DFT results

Task: estimate the r2SCAN + Landauer transport result for the Σ13 (510)[001] symmetric tilt grain boundary in CsCl-type RuAl (remark: this method missed its lab check on pure metals' clean boundaries).
Answer: specific resistance of one spin channel alone (spin up) 1.27 fΩ m² and specific resistance of one spin channel alone (spin down) 1.30 fΩ m²